First-principles data

Compound  Space group  Theory  Relative change in magnetic moment per unit volumetric strain, (dM/M)/(dV/V)  Bulk modulus of elasticity [GPa]
Gd6BiO12  R-3  DFT (r2SCAN)  0.07  147